[r2SCAN+rVV10//rev-vdW-DF2] reaction cyclo[C(C)CCC(CC)CHCH]* → cyclo[C(C)CCC(C)CHCH]* + C* on Ru(10-15) (remark: not checked against measurements): reaction energy (each species adsorbed separately) = 0.05 eV
[rev-vdW-DF2] reaction Mo(PhEt)2* → Mo(cyclo[C(CHCH3)CHCHCHCHCH])(PhEt)* + H* on Mo(110) precovered with 9.1 O per nm², 1.75 nm² cell, PhEt: ethylbenzene (remark: this method puts whole depositions too far uphill; includes a transfer of charge that depends on the cell, and is probably overstated): reaction energy (each species adsorbed separately) = -1.73 eV